1. K5AsS4Br2 (Amm2): r2SCAN+rVV10 electron band mass 1.90 m0
2. KMgPuBr6 (P-31c): r2SCAN+U μ_Pu 4.81 μ_B
3. SrHF (P4/nmm): r2SCAN shifted to the HSE06 gap ordinary index n_o at 589 nm (E ⊥ c) 1.65, refractive index n in the crystallographic c direction at λ = 589 nm 1.62
4. Mg5MoRh6 (Immm): r²SCAN K_0 143 GPa
5. Sc2Ru3Ga (R-3m): r²SCAN K_0 167 GPa
6. BaNiAl (P2_13): r²SCAN average volume per atom 25.4 A^3/atom
7. LiCaNp2O8 (Cm): r2SCAN+U fully spin-polarised energy range at the top of the valence band 0.10 eV, opposite-spin conduction band edge above the CBM 0.02 eV
8. K2Pr2IrO7 (R-3c): r²SCAN O 2p electron count per atom (filled states) 4.9, centroid of the occupied O 2p PDOS (E_VBM = 0) -2.16 eV